DFT results

gaseous MoCl4(OEt), name: tetrachloro(ethoxo)molybdenum | ωB97M-V//ωB97X-D3(BJ) (remark: not checked against measurements; far from the other functionals; the ion is at best metastable) | adiabatic ionization energy (AIE): 8.79 eV
gaseous HI, name: hydrogen iodide | CCSD(T)//ωB97X-D3(BJ) (remark: not checked against measurements) | adiabatic ionization energy (AIE): 10.21 eV | adiabatic EA (anion relaxes to weakly associated fragments): 0.13 eV
gaseous SeH(OtBu), name: (tert-butoxo)hydridoselenium | B2GP-PLYP-D3(BJ)//ωB97X-D3(BJ) (remark: not checked against measurements; the ion is at best metastable) | adiabatic ionization energy (AIE): 8.16 eV
gaseous GeF3(PH3), name: trifluoro(phosphine)germanium | ωB97M-V//ωB97X-D3(BJ) (remark: not checked against measurements) | adiabatic ionization energy (AIE): 7.14 eV
gaseous IrF2Cl2, name: dichlorodifluoroiridium | B2GP-PLYP-D3(BJ)//ωB97X-D3(BJ) (remark: not checked against measurements; a ground state's spin is unsure) | adiabatic ionization energy (AIE): 10.52 eV
gaseous CH2ClCH2 | ωB97M-V//ωB97X-D3(BJ) (remark: not checked against measurements) | IE_ad (rearranged cation structure): 7.56 eV
gaseous GeBrI3, name: bromotriiodogermane | CCSD(T)//ωB97X-D3(BJ) (remark: not checked against measurements) | IE_ad (rearranged cation structure): 9.27 eV | EA_adiab: 2.53 eV
gaseous CH3NC(CH3)CHC(CH3)N | ωB97M-V//ωB97X-D3(BJ) (remark: not checked against measurements) | IE_ad (rearranged cation structure): 5.41 eV
gaseous Co(OMe), name: methoxocobalt | B2GP-PLYP-D3(BJ)//ωB97X-D3(BJ) (remark: not checked against measurements; a ground state's spin is unsure) | adiabatic ionization energy (AIE): 7.49 eV | vertical electron affinity EA_v: 1.18 eV | EA_adiab: 1.29 eV
gaseous TiCl3(NHMe), name: trichloro(methylamido)titanium | CCSD(T)//ωB97X-D3(BJ) (remark: not checked against measurements; the ion is at best metastable) | adiabatic ionization energy (AIE): 9.27 eV
gaseous C4HF6 (SMILES FC1(F)[CH]C(F)(F)C1(F)F) | ωB97M-V//ωB97X-D3(BJ) (remark: not checked against measurements) | IE_ad (rearranged cation structure): 8.39 eV
gaseous W(CO)2, name: dicarbonyltungsten | PBE0-D3(BJ)//ωB97X-D3(BJ) (remark: not checked against measurements; a ground state's spin is unsure) | adiabatic ionization energy (AIE): 7.36 eV
gaseous CoCl(NCMe), name: (acetonitrile)chlorocobalt | ωB97M-V//ωB97X-D3(BJ) (remark: not checked against measurements) | adiabatic ionization energy (AIE): 7.13 eV
gaseous CrO2H, name: hydridodioxochromium | ωB97M-V//ωB97X-D3(BJ) (remark: not checked against measurements) | IE_ad (rearranged cation structure): 7.05 eV
gaseous Ni(CO), name: carbonylnickel | r²SCAN-D4//ωB97X-D3(BJ) (remark: the double hybrid and the other functionals disagree) | adiabatic ionization energy (AIE): 8.04 eV
gaseous InCl(dmp), name: chloro(3-dimethylaminopropyl)indium | ωB97M-V//ωB97X-D3(BJ) (remark: not checked against measurements) | adiabatic ionization energy (AIE): 5.84 eV